First-principles data

Ti2MoSi6 (No. 21)
functional: r2SCAN
V_zz at the Ti nucleus: -1.89 ×10²¹ V/m²
quadrupole asymmetry parameter for titanium: 0.84
Ti quadrupolar coupling constant C_Q (absolute value): 11.3 MHz
highest nuclear quadrupole resonance frequency of titanium: 2.23 MHz
V_zz at the Mo nucleus: 2.33 ×10²¹ V/m²
quadrupole asymmetry parameter for molybdenum: 0.09

InCl2 (No. 52)
functional: r2SCAN+rVV10
CBM effective mass: 1.10 m_e